DFT results

O diffusion along the (11$\bar{2}$1)[1$\bar{1}$00] symmetric tilt grain boundary in hcp Ru by DFT (PBEsol) (remark: the same calculation in r2SCAN missed its lab check) => energy of the substitutional O above the most stable state of O there 0.10 eV, energy of the interstitial O above the most stable state of O there 0.00 eV
O_i in a-In-Ga-Zn-O (In:Ga:Zn = 5:1:3), at a site where it rests at charge 0 as a peroxide ion, with O bonded to Ga at 1.92 Å, In at 2.46 Å, In at 2.61 Å, and O bonded to Zn at 2.11 Å, In at 2.15 Å by HSE06 (relaxed in HSE06) (remark: a learned potential made the glass; not checked against measurements, and a related check on crystals missed; one site in one model) => effective correlation energy U -0.40 eV
amorphous InGaZnO$_4$ with a low mass density of 5.53 g cm⁻³, Ga atom (neighbours O at 1.80, 1.85 and 1.96 Å; H at 1.56 Å; nearest metal Zn at 2.81 Å; 1.56 Å from the defect) at interstitial H (charge -1; as H on metal; nearest metals Ga at 1.6 Å, In at 2.5 Å, In at 2.5 Å, Zn at 2.6 Å and Ga at 2.6 Å) by DFT (r2SCAN) (remark: not checked against measurements; a learned potential made the glass; usually not the lowest form at this charge; without the cell's charged background, about 0.2 eV higher per unit of positive charge; with the core hole its sign may differ) => initial-state Ga 1s binding-energy shift (relative to its element's mean in the defect-free film) -0.23 eV, initial-state Ga 1s binding-energy shift (relative to the same atom without the defect) -0.56 eV
monoclinic Ga$_2$O$_3$, oxygen–tin defect pair (O$_\text{i}$–Sn$_\text{Ga}$), ground-state structure at each charge state q by DD-r2SCAN (remark: not checked against measurements) => lowest principal value of the elastic dipole (positive if it expands the crystal) (charge -1, Fermi level at the valence band top) 3.6 eV, middle principal value of the elastic dipole (positive if it expands the crystal) (charge -1, Fermi level at the valence band top) 21.5 eV, highest principal value of the elastic dipole (positive if it expands the crystal) (charge -1, Fermi level at the valence band top) 24.0 eV
TaHI$_4$* + H* -> TaI$_4$* + H$_2$* step on the Al-terminated Al$_3$Ta(110) slab by RPBE//rev-vdW-DF2 (remark: this method puts whole depositions too far uphill) => reaction energy (each species adsorbed separately) -0.14 eV
an interstitial O2 molecule in amorphous In-Ga oxide (In:Ga = 1:2), mean over sites beside voids by hybrid DFT (HSE06) (remark: a learned potential made the glass; not checked against measurements, and a related check on crystals missed) => transition level below conduction band (0/-2) 0.80 eV, transition level below conduction band (0/-1) 0.96 eV, transition level below conduction band (-1/-2) 0.63 eV
sinoite (Si$_2$ON$_2$), cerium dopant on a silicon site (Ce$_\text{Si}$) by hybrid DFT (HSE06) (remark: not checked against measurements) => zero phonon line (hole capture at charge -1) 3.41 eV, relaxation energy (hole capture at charge -1) 1.02 eV, mean phonon energy (hole capture at charge -1) 85 meV, lower bound on the Huang Rhys factor (hole capture at charge -1) 12.1, classical barrier to nonradiative capture (hole capture at charge -1) 1.39 eV, emission peak if radiative (hole capture at charge -1) 2.39 eV
clean Pt(111) surface, one impact of a neutral 14.3 eV Xe atom, θ$_i$ = 45° from the normal, impact parameters b$_1$ = 1.09 Å and b$_2$ = 1.00 Å (both top-layer Pt), T$_s$ = 0 K by r2SCAN molecular dynamics (remark: one trajectory, not a mean) => greatest depth of the Xe (below the host's highest atom, negative above it) -1.75 Å, closest approach of the projectile to any Pt atom 1.98 Å, greatest recoil energy of any of the slab's Pt atoms 5.00 eV
gaseous As(NCO)3, name: tris(isocyanato)arsine by binary-encounter-Bethe (BEB) theory on Hartree-Fock orbitals with an ωB97M-V threshold (remark: not checked against measurements) => total electron-impact ionization cross section at 12 eV 0.148 Å², total electron-impact ionization cross section at 15 eV 0.965 Å², total electron-impact ionization cross section at 20 eV 3.08 Å², total electron-impact ionization cross section at 30 eV 7.64 Å², total electron-impact ionization cross section at 50 eV 12.2 Å², total electron-impact ionization cross section at 70 eV 13.8 Å²
gas-phase dissociative ionization e⁻ + GaCl3(py) → GaCl2(py)⁺ + Cl + 2 e⁻, py: pyridine by r2SCAN-D4//ωB97X-D3(BJ) (remark: not checked against measurements) => thermochemical threshold energy at 0 K 10.57 eV
OH/H-terminated Si(100)-(2×1) (one of each per dimer, all OH on the same side of the dimer row), C atom (in C7H6O; bonded to H and 2 C; one of 5 alike) of reacted benzaldehyde (inserted into a surface Si-Si bond), θ = 0.85 nm⁻² by HSE06 ΔSCF on r2SCAN+rVV10 geometries (remark: not checked against measurements; other products may be lower) => core-level C 1s binding-energy shift (relative to C bonded to H and 2 C in gaseous benzaldehyde, 1.38 and 1.39 Å from its heavy neighbours) -1.71 eV
Te + Xe system (two neutral atoms in free space), lowest electronic state found, relative to the separated-atom limit by scalar-relativistic LDA (remark: not checked against measurements) => interaction energy (0.8 Å apart) 792.2 eV, interaction energy (0.9 Å apart) 508.7 eV, interaction energy (1 Å apart) 329.5 eV, interaction energy (1.1 Å apart) 219.2 eV, interaction energy (1.2 Å apart) 149.6 eV, interaction energy (1.3 Å apart) 103.9 eV
antipolar o-Hf$_{0.5}$Zr$_{0.5}$O$_2$ (Pbca) with 18.8% Bi cation substitution compensated by 4.69% vacancies on the O sublattice, σ = 0, single SQS configuration, Hf$_{13}$Zr$_{13}$Bi$_6$O$_{61}$ by DFT (r2SCAN) (remark: not checked against measurements) => shortest edge of the pseudocubic cell 5.079 Å, middle edge of the pseudocubic cell 5.176 Å, longest edge of the pseudocubic cell 5.335 Å
tetragonal (P42/nmc) ZrO2 with Ge on 6.25% of the cation sites, clamped to the polar phase's (001) plane at -2% biaxial strain, in its own lowest orientation, one quasi-random Zr30Ge2O64 cell by DFT (PBEsol) (remark: not checked against measurements) => mean optical permittivity 5.52
α-cristobalite SiO$_2$(101) surface with 4.9 single silanol groups per nm², band of the O-H stretch of OH bonded to Si (one mode per cell) at the reacting site after the step O-HfCl3* + N2H4 → O-HfCl2(NHNH2)* + HCl (earlier: HfCl4 binds at O-H and loses Cl as HCl), 1.6 nm² surface cell by rev-vdW-DF2 (remark: the product may have lower forms) => mean length of the stretching bonds 0.972 Å
pristine NiAl(110), reaction Hf(NMe2)4 → Hf(NMe2)3* + NMe2* (Hf(NMe2)4 = tetrakis(dimethylamido)hafnium) at a full inhibitor layer of aniline (bound by aniline → C6H6N* + ½ H2; 4.3 per nm²), surface cell area 0.92 nm² by rev-vdW-DF2//r2SCAN+rVV10 (remark: not checked against measurements; from a constrained structure, not a true saddle; its electronic state is in doubt; the inhibitors move aside, over an unknown barrier) => transition-state energy (relative to the separated reactants) 4.26 eV, activation barrier (from the adsorbed state) 4.94 eV, shift of the transition-state energy by the inhibitor (inhibited less uninhibited surface, each at its best site) 5.67 eV